Calculated properties

amorphous ternary oxide containing indium and zinc in a mole ratio of 1 to 2, Zn atom (bonded to 4 O; 2.88 Å from the defect) at an O vacancy (charge +2; the missing O was bonded to 2 In and 2 Zn; nearest metals Zn at 1.7 Å, In at 2.2 Å, In at 2.3 Å, Zn at 2.9 Å and Zn at 3.2 Å) / LAK on r2SCAN geometries (remark: such values missed their lab check; a learned potential made the glass) / electric quadrupole interaction constant C_Q(⁶⁷Zn) 25.7 MHz
amorphous ternary oxide containing gallium and zinc in a mole ratio of 1 to 2, Zn atom (bonded to 5 O; 3.80 Å from the defect) at interstitial H (charge -1; as a hydroxyl; nearest metals Zn at 2.4 Å, Zn at 2.4 Å, Zn at 2.4 Å, Zn at 2.7 Å and Ga at 2.9 Å) / LAK on r2SCAN geometries (remark: such values missed their lab check; a learned potential made the glass; it may ionize in a larger cell; metals trap two of the electrons, and in HSE06 such forms are almost never as stable as charge +1; includes a lasting rearrangement of the glass) / electric quadrupole interaction constant C_Q(⁶⁷Zn) 14.0 MHz
non-crystalline In–Ga–Zn oxide with [In]:[Ga]:[Zn] = 1:1:4, Zn atom (neighbours O at 1.87, 1.89 and 1.94 Å; nearest metal Ga at 2.65 Å; 2.23 Å from the defect) at an O vacancy (charge +2; the missing O was bonded to 1 In and 2 Zn; nearest metals Zn at 1.9 Å, Zn at 2.2 Å, Zn at 2.6 Å, In at 3.0 Å and In at 3.4 Å) / LAK on r2SCAN geometries (remark: such values missed their lab check; a learned potential made the glass) / electric quadrupole interaction constant C_Q(⁶⁷Zn) 47.4 MHz / η (EFG) 0.56
amorphous ternary oxide containing indium and zinc in a mole ratio of 5 to 1, Zn atom (bonded to 4 O; 2.70 Å from the defect) at interstitial H (charge +1; as a hydroxyl; nearest metals In at 2.7 Å, Zn at 2.7 Å, In at 2.8 Å, In at 2.9 Å and In at 3.2 Å) / HSE06 on r2SCAN geometries (remark: such values missed their lab check; a learned potential made the glass; includes a lasting rearrangement of the glass) / electric quadrupole interaction constant C_Q(⁶⁷Zn) 38.1 MHz
non-crystalline In–Ga–Zn oxide with [In]:[Ga]:[Zn] = 5:1:6, Zn atom (bonded to 4 O; 3.99 Å from the defect) at interstitial H (charge -1; as H on metal; nearest metals Zn at 1.6 Å, Zn at 1.7 Å, In at 3.1 Å, In at 3.4 Å and Zn at 3.4 Å) / HSE06 on r2SCAN geometries (remark: such values missed their lab check; a learned potential made the glass; usually not the lowest form at this charge; includes a lasting rearrangement of the glass; the sign means little, as η is near 1) / electric quadrupole interaction constant C_Q(⁶⁷Zn) -15.6 MHz
amorphous ternary oxide containing gallium and zinc in a mole ratio of 1 to 5, Zn atom (bonded to 3 O and 1 H; to 4 O without the defect; 1.72 Å from the defect) at an O vacancy holding one H (charge +1; as H on metal; the missing O was bonded to 1 Ga and 3 Zn; nearest metals Ga at 1.7 Å, Zn at 2.0 Å, Zn at 2.3 Å, Zn at 2.4 Å and Zn at 3.4 Å) / r²SCAN (remark: such values missed their lab check; a learned potential made the glass) / electric quadrupole interaction constant C_Q(⁶⁷Zn) -17.5 MHz / η (EFG) 0.63
amorphous ternary oxide containing gallium and zinc in a mole ratio of 1 to 1, Zn atom (bonded to 4 O; 3.53 Å from the defect) at interstitial H (charge -1; as a hydroxyl; nearest metals Zn at 2.4 Å, Zn at 2.5 Å, Ga at 2.6 Å, Ga at 2.7 Å and Zn at 2.7 Å) / LAK on r2SCAN geometries (remark: such values missed their lab check; a learned potential made the glass; metals trap two of the electrons; includes a lasting rearrangement of the glass) / electric quadrupole interaction constant C_Q(⁶⁷Zn) 12.8 MHz
glassy InGaZnO4, Zn atom (bonded to 5 O; 3.08 Å from the defect) at an O vacancy with one H 2.3 Å away (charge +1; as H on metal; the missing O was bonded to 1 In, 1 Ga and 2 Zn; the metals nearest to the vacant site are Ga at 2.0 Å, Zn at 2.2 Å, Zn at 2.4 Å, In at 3.0 Å and Ga at 3.1 Å) / HSE06 on r2SCAN geometries (remark: such values missed their lab check; a learned potential made the glass; the sign means little, as η is near 1) / electric quadrupole interaction constant C_Q(⁶⁷Zn) -14.8 MHz
non-crystalline In–Ga–Zn oxide with [In]:[Ga]:[Zn] = 1:3:6, Zn atom (bonded to 4 O; 3.31 Å from the defect) at an O vacancy (charge 0; the missing O was bonded to 1 Ga and 3 Zn; nearest metals Zn at 1.4 Å, Ga at 1.6 Å, Zn at 2.4 Å, Zn at 2.6 Å and Zn at 3.3 Å) / r²SCAN (remark: such values missed their lab check; a learned potential made the glass; includes a lasting rearrangement of the glass) / electric quadrupole interaction constant C_Q(⁶⁷Zn) 32.4 MHz / η (EFG) 0.76
amorphous In-Ga-Zn oxide (In:Ga:Zn = 1:1:2), Zn atom (neighbours O at 1.86, 1.86 and 1.87 Å; nearest metal Zn at 2.93 Å; 2.38 Å from the defect) at an O vacancy (charge +2; the missing O was bonded to 1 Ga and 2 Zn; nearest metals Zn at 2.4 Å, Zn at 2.5 Å, Ga at 3.0 Å, Zn at 3.1 Å and Ga at 3.3 Å) / r²SCAN (remark: such values missed their lab check; a learned potential made the glass) / electric quadrupole interaction constant C_Q(⁶⁷Zn) 61.5 MHz / η (EFG) 0.05
amorphous ternary oxide containing indium and zinc in a mole ratio of 1 to 5, Zn atom (bonded to 4 O; 3.83 Å from the defect) at interstitial H (charge -1; as a hydroxyl; nearest metals Zn at 2.3 Å, Zn at 2.3 Å, Zn at 2.6 Å, In at 2.6 Å and In at 2.6 Å) / r²SCAN (remark: such values missed their lab check; a learned potential made the glass; metals trap two of the electrons, and in HSE06 such forms are almost never as stable as charge +1) / electric quadrupole interaction constant C_Q(⁶⁷Zn) -14.3 MHz / η (EFG) 0.07
amorphous Ga-Zn oxide (Ga:Zn = 2:1), Zn atom (bonded to 4 O at 1.88 to 2.14 Å), defect-free, quenched sample 4 / r2SCAN with semicore states (remark: such values missed their lab check; a learned potential made the glass) / electric quadrupole interaction constant C_Q(⁶⁷Zn) 30.4 MHz
amorphous ternary oxide containing indium and zinc in a mole ratio of 1 to 3, Zn atom (bonded to 4 O; 3.59 Å from the defect) at interstitial H (charge +1; as a hydroxyl; nearest metals Zn at 2.3 Å, Zn at 2.4 Å, In at 2.6 Å, In at 2.8 Å and In at 2.9 Å) / r²SCAN (remark: such values missed their lab check; a learned potential made the glass) / electric quadrupole interaction constant C_Q(⁶⁷Zn) 21.7 MHz / η (EFG) 0.80
amorphous In-Ga-Zn oxide (In:Ga:Zn = 3:1:1), Zn atom (bonded to 5 O at 1.94 to 2.15 Å), defect-free, quenched sample 8 / r2SCAN with semicore states (remark: such values missed their lab check; a learned potential made the glass) / electric quadrupole interaction constant C_Q(⁶⁷Zn) 17.7 MHz
non-crystalline In–Ga–Zn oxide with [In]:[Ga]:[Zn] = 2:1:3, Zn atom (bonded to 4 O; 3.17 Å from the defect) at an O vacancy (charge 0; the missing O was bonded to 1 In and 3 Zn; nearest metals In at 1.4 Å, Zn at 1.9 Å, Zn at 2.0 Å, Zn at 2.2 Å and Zn at 3.2 Å) / LAK on r2SCAN geometries (remark: such values missed their lab check; a learned potential made the glass) / electric quadrupole interaction constant C_Q(⁶⁷Zn) 16.5 MHz
non-crystalline In–Ga–Zn oxide with [In]:[Ga]:[Zn] = 5:1:3, Zn atom (bonded to 5 O at 1.92 to 2.35 Å), defect-free, quenched sample 5 / r2SCAN with semicore states (remark: such values missed their lab check; a learned potential made the glass) / electric quadrupole interaction constant C_Q(⁶⁷Zn) -18.4 MHz